r2SCAN on HSE06 geometries predicts that an Au interstitial in monoclinic HfO2 (charge 0, spin 1/2, about C1 symmetry, nucleus: O with 4 Hf at 2.13 to 2.33 Å, 2.95 Å from the atom with the most spin) (remark: this charge is never the stable one) has a spin density integrated over the atom's Voronoi cell of 0.040 electrons.
HSE06 hybrid DFT gives a Fe interstitial complexed with a substitutional Ga impurity in diamond cubic Si (space group Fd-3m) (charge +1, spin 2, about Cs symmetry, nucleus: Si with 4 Si at 2.35 to 2.42 Å and 1 Fe at 2.46 Å, 2.46 Å from the atom with the most spin, mean of 2 alike) a spin density integrated over the atom's Voronoi cell of 0.043 electrons, a net s-electron spin within the atom's projector augmented-wave sphere of -0.001 electrons, a p-orbital spin population in the atom's PAW sphere of 0.015 electrons and a d-projected spin magnetization within the atom's PAW sphere of 0.004 electrons.
PBEsol on HSE06 geometries predicts that O on the N site complexed with C on the Si site in beta-Si3N4 (charge 0, spin 1/2, on the N site with 3 Si at a mean 1.73 Å, about Cs symmetry, nucleus: Si with 4 N at 1.73 to 1.74 Å, 4.68 Å from the atom with the most spin, mean of 2 alike) has a spin density integrated over the atom's Voronoi cell of 0.003 electrons.
r2SCAN on HSE06 geometries gives a vacancy on the O sublattice complexed with F on the O site in m-ZrO2 (charge 0, spin 1/2, on the O site with 4 Zr at a mean 2.21 Å and the O site with 3 Zr at a mean 2.09 Å, about C1 symmetry, nucleus: Zr with 6 O at 2.06 to 2.26 Å, 3.34 Å from the atom with the most spin) a spin density integrated over the atom's Voronoi cell of 0.082 electrons.
r2SCAN on HSE06 geometries predicts that a substitutional Mg impurity in diamond (C) (charge 0, spin 1, about C3v symmetry, nucleus: C with 4 C at 1.53 to 1.55 Å, 2.3 Å from the atom with the most spin, mean of 9 alike) has a spin density integrated over the atom's Voronoi cell of 0.037 electrons.
DD-PBE0 on HSE06 geometries gives Ir on Si's site in α-quartz SiO2 (space group P3221) (charge -3, spin 1, about C1 symmetry, nucleus: Ir with 4 O at 1.91 to 2.18 Å and 1 Si at 2.23 Å, part of the defect and with the most spin) (remark: the ground state is unsure) a spin density integrated over the atom's Voronoi cell of 1.565 electrons.
DD-PBE0 on HSE06 geometries predicts that Mg on the Si site in 4H-SiC (4H polytype, charge +1, spin 3/2, on the quasi-cubic site of Si, about C3v symmetry, nucleus: Si with 4 C at 1.88 to 1.89 Å, 2.93 Å from the atom with the most spin) has a spin density integrated over the atom's Voronoi cell of -0.003 electrons.
HSE06 hybrid DFT predicts that a vacancy on the Si sublattice complexed with a vacancy on the Ge sublattice in zinc-blende Si0.5Ge0.5 (an ordered alloy, charge +1, spin 1/2, about Cs symmetry, nucleus: Si with 3 Ge at 2.42 to 2.54 Å, 3.65 Å from the atom with the most spin, mean of 2 alike) has a spin density integrated over the atom's Voronoi cell of 0.018 electrons, a net s-electron spin within the atom's projector augmented-wave sphere of 0.003 electrons and a d-projected spin magnetization within the atom's PAW sphere of 0.002 electrons.
DD-PBE0 on HSE06 geometries gives a vacancy on the O sublattice complexed with F on the O site in ordered Hf0.5Zr0.5O2 (space group Pc) (polar orthorhombic phase, Hf and Zr in alternate (001) planes, charge 0, spin 1/2, on the O site with 2 Hf and 1 Zr at a mean 2.11 Å and the O site with 2 Hf and 2 Zr at a mean 2.19 Å, about C1 symmetry, nucleus: Zr with 6 O at 2.07 to 2.25 Å, with the most spin) a spin density integrated over the atom's Voronoi cell of 0.202 electrons.
HSE06 hybrid DFT predicts that N on the O site in hexagonal La2O3 (charge 0, spin 1/2, on the O site with 6 La at a mean 2.73 Å, about D3d symmetry, nucleus: La with 7 O at 2.36 to 2.74 Å, 4.78 Å from the atom with the most spin, mean of 6 alike) has a spin density integrated over the atom's Voronoi cell of 0.000 electrons.